First-principles data

Calculations on interstitial B in α-quartz SiO2 (space group P3221) (net spin 1 μB at charge +2 and 0 μB at charge +1, in a metastable form at charge +2) with r2SCAN meta-GGA (remark: one charge is never the lowest (negative U); from an extrapolated curve; such barriers missed their lab check, and real ones can be far lower) yield a Marcus capture barrier (electron capture at charge +2) of 2.15 eV and a Marcus capture barrier (hole capture at charge +1) of 0.29 eV.